Calculated properties

According to r2SCAN+rVV10, trigonal SrPb2I6 [P-31m, no. 162] has a net magnetic moment μ of 0.0 μ_B/atom.
At the r2SCAN level, trigonal K2Nb2WO9 [P3m1, no. 156] shows a V/N of 13 Å^3/atom.
According to a learned potential, on a structure that the potential relaxed and DFT didn't, tetragonal Y2Zr2MoH6 [I4/mmm, no. 139] has a volume of the MLFF-optimized structure without DFT optimization of 12.02 Å^3/atom, an energy of formation ΔE_f from a machine-learned interatomic potential at the geometry optimized with that potential rather than DFT of -0.532 eV/atom and an energy relative to competing phases from a machine-learning potential, on a geometry optimized with the potential but not with DFT of 77 meV/atom.
According to r2SCAN, monoclinic Th2As2O [P21/c, no. 14] has a calculated density of 9.00 g/cm^3, an energy relative to competing phases of 115 meV/atom and an atomisation energy per atom of 6.32 eV/atom.
At the r2SCAN level, trigonal Li4BeGeSi2 [P3m1, no. 156] shows a formation energy from the elements of -0.2 eV/atom.
According to G0W0 from r2SCAN, before the exciton, rhombohedral AgC4N3 [R-3c, no. 167] has a calculated G0W0 band gap without excitonic effects of 4.75 eV.
At the r2SCAN level, trigonal AuSb7Te [P3m1, no. 156] shows a calculated density of 7.46 g/cm^3, an atomisation energy per atom of 2.60 eV/atom and a Fermi-level density of states of 0.356 per eV per atom.
According to r2SCAN, hexagonal Pt2InBi [P-6m2, no. 187] has a line resistivity at 8 nm linewidth and 300 K (square cross-section, r2SCAN) of 19.7 μΩ·cm.
According to r2SCAN+rVV10, orthorhombic KCuAl2Te4 [Ama2, no. 40] has a formation energy from the elements of -0.6 eV/atom.
Measurements on LaAlO3 (R-3c) find a band gap of 5.6 eV (perovskite). At the HSE06 level, rhombohedral LaAlO3 [R-3c, no. 167] shows a calculated band-gap energy of 5.5 eV.
At the PBEsol, with the gap widened to HSE06's level, K2LiGaF6 [Fm-3m] (carriers: electrons) shows an optical dielectric constant ε_∞ with the gap opened to match HSE06 of 2.1 and a total (electronic + ionic) dielectric constant with the gap shifted to that of HSE06 of 8.1.
At the PBEsol, from the optical spectrum level, monoclinic KNb3S6 [P21/m, no. 11] (wavelength: 555, thickness: 200) shows an intraband plasma energy ħω_p of 2.14 eV.
According to r2SCAN, tetragonal YPd2Be2 [P4/mmm, no. 123] has a V/N of 15 Å^3/atom.
According to r2SCAN, tetragonal ZrTi3As2 [I4mm, no. 107] has a line resistivity at 8 nm linewidth and 300 K (square cross-section, r2SCAN) of 41.9 μΩ·cm.
According to the Bethe-Salpeter equation (on r2SCAN's bands, from G0W0's gap), ferroelectric LiTaO3 (gap: G0W0) has a calculated optical gap (first bright exciton, based on the G₀W₀ band gap) of 5.42 eV.
According to HSE06, monoclinic KNaB2O4 [C2, no. 5] has a calculated band-gap energy of 5.9 eV.